DFT results

Crystal  Space group  Case  Functional  Remark  ΔEf [eV per atom]
InCu4Au  F-43m  -  TM  -  -0.04
LiRbCl2  Cmcm  -  r2SCAN+D3(BJ)  -  -2.22
Al3CuRu2  Cmmm  -  r2SCAN+rVV10  -  -0.66
CuAuHf2  P4/mmm  -  PBEsol  -  -0.28
HfRhPtZn  I-4m2  -  r²SCAN  -  -0.94
Lu4O  Pm-3m  -  OFR2  -  -1.09
Ni2W3  C2/m  -  r²SCAN  -  0.07
MnW3  Fm-3m  -  r²SCAN  -  0.16
BaPbSe2  R-3m  -  PET-MAD-S 1.6 (machine-learned potential)  -  -1.54
HfGeO4  I-4m2  -  LDA  doubtful: it includes the strain energy of another functional's geometry  -2.82
LaZnSn2Si  I4mm  -  r2SCAN-L  doubtful: it includes the strain energy of another functional's geometry  -0.24
Mo4C3  Cmmm  -  PBEsol  -  -0.09
NbMg2O3  C2/m  -  LAK  doubtful: it includes the strain energy of another functional's geometry  -2.33
YRbS2  R3m  -  AM05  doubtful: it includes the strain energy of another functional's geometry  -1.80
Sr2TeH2  I4/mmm  -  PET-MAD-S 1.6+D3(BJ) (machine-learned potential)  -  -1.25
AgBiOTe  P4/nmm  -  MS-B86bl  -  -0.49
BeCuGe2As4  I-42m  -  vdW-DF3-opt2  doubtful: it includes the strain energy of another functional's geometry  -0.03
TaLaTe4  Cmc2_1  -  PBEsol  doubtful: it relaxed to a cell whose proportions differ from the given one's by over 8%  -0.63
PbSr4S5  I4/mmm  -  rSCAN  doubtful: it includes the strain energy of another functional's geometry  -2.10
Mg2TeSe  P4/mmm  (1,1) superlattice  WC  doubtful: it includes the strain energy of another functional's geometry  -1.00
Ti6NbV2Zn3  Cmmm  -  SG4  -  -0.08
Ga2Al2YN5  R3m  -  r²SCAN  -  -1.08
Al2TaTi5C4  P-3m1  -  HSE06  -  -0.92
TlRb2CsCl4  P2/m  -  PET-OMat-S (machine-learned potential)  -  -1.86